SCAN predicts that rhombohedral copper chromium disulfide (CuCrS₂) (R3m, no. 160) has a magnetization M of 0.8 μ_B/atom.

revPBE predicts that the (111) face of cubic CoCu₃ (Pm3̄m, no. 221) (8.2 Å thick film) has a magnetization M of 0.4 μ_B/atom.

DFT-r2SCAN gives the (110) face of orthorhombic Fe₅PtNi₄ (Pmmm, no. 47) (8.4 Å thick film) a magnetization M of 1.8 μ_B/atom.

DFT-PBEsol predicts that tetragonal CoAg (P4/nmm, no. 129) has a magnetization M of 0.8 μ_B/atom.

DFT-PBEsol predicts that the (111) face of cubic cobalt (Co) (Fd3̄m, no. 227) (9.4 Å thick film) has a magnetization M of 1.7 μ_B/atom.

DFT (LDA) predicts that a sheet of Hf2VS4Se2 (Cm) (2 layers) has a magnetization M of 0.1 μ_B/atom.

DFT-PBE predicts that the (101̄1) face of rhombohedral CoAl₄ (R3̄m, no. 166) (7.3 Å thick film) has a magnetization M of 0.1 μ_B/atom.

DFT-PBEsol gives tetragonal SrCaHfRuO₆ (I4̄, no. 82) a magnetization M of 0.2 μ_B/atom.

r2SCAN+rVV10 gives a (101) slab of Ni₂TlS₂ (approx. thickness 7 Å, O instead of the outermost S) a magnetization M of 0.5 μ_B/atom.

When Fe (Im-3m) is measured, the saturation moment per atom is 2.22 μB (bulk). DFT-PBE predicts that bcc iron (Im3̄m, no. 229) has a magnetization M of 2.2 μ_B/atom.

DFT-PBEsol predicts that cubic MnZn (Pm3̄m, no. 221) has a magnetization M of 1.4 μ_B/atom.

rev-vdW-DF2 gives CuCrTe2 (P-4m2) a magnetization M of 0.8 μ_B/atom.

WC gives trigonal MnNiTe₂ (P3̄m1, no. 164) a magnetization M of 0.8 μ_B/atom.

PW91 gives cubic CdMn₂S₄ (Fd3̄m, no. 227) (remark: not the ground state) a magnetization M of 1.1 μ_B/atom.

DFT-PBEsol gives trigonal Ba₃SnRu₂O₉ (P3̄m1, no. 164) a magnetization M of 0.3 μ_B/atom.

DFT-PBEsol gives the (001) face of orthorhombic CoFe (Imma, no. 74) (11.9 Å thick film) a magnetization M of 2.2 μ_B/atom.

PW91 gives triclinic HfTi₂VO₈ (P1̄, no. 2) a magnetization M of 0.1 μ_B/atom.

As measured, MnB2 (P6/mmm) has a saturation moment per atom of 0.0833 μB (AlB2 type, bulk magnetic measurements). r2SCAN+rVV10 gives MnB2 (P6/mmm) (remark: not the ground state) a magnetization M of 0.9 μ_B/atom.

DFT-r2SCAN predicts that tetragonal FeCoPt₆Ni₄ (I4/mmm, no. 139) has a magnetization M of 0.9 μ_B/atom.

LDA+U predicts that an ultrathin sheet of orthorhombic InCr₃O₄Cl₄ (Pmm2, no. 25) (2-layer slab) has a magnetization M of 0.8 μ_B/atom.

DFT-PBEsol predicts that the (001) face of B20 manganese monosilicide (8.9 Å thick film) has a magnetization M of 0.8 μ_B/atom.

DFT-r2SCAN gives MgMn6SnGe5 (P-6m2) a magnetization M of 1.1 μ_B/atom.

DFT-PBEsol gives the (110) face of cubic CoCu₂ (Fm3̄m, no. 225) (3.9 Å thick film) a magnetization M of 0.7 μ_B/atom.

DFT (LDA) predicts that orthorhombic Cr₃AlO₄Cl₄ (Amm2, no. 38) has a magnetization M of 0.8 μ_B/atom.